Computed values

Compound; Space group; System; Theory; Remark; Principal ¹³C hyperfine coupling constant of smallest magnitude [MHz]; Intermediate-magnitude principal value of the ¹³C hyperfine tensor [MHz]; Largest-magnitude principal value of the ¹³C hyperfine tensor [MHz]; Core-polarization correction to the ¹³C Fermi-contact hyperfine coupling [MHz]
C; Fd-3m; Mg-Sn pair (Mg(C)–Sn(C)), charge +1, spin 1/2, about Cs symmetry, nucleus: C with 3 C at 1.50 to 1.52 Å and 1 Sn at 1.99 Å, with the most spin, mean of 2 alike; hybrid DFT (HSE06); -; 12.0; 12.2; 77.0; -25.6
4H-SiC; -; Pd on the Si site, 4H polytype, charge 0, spin 1, on the hexagonal site of Si, about Cs symmetry, nucleus: C with 3 Si at 1.85 Å and 1 Pd at 2.08 Å, 2.08 Å from the atom with the most spin; hybrid DFT (HSE06); the ground state is unsure; 8.18; 11.5; 54.1; -18.1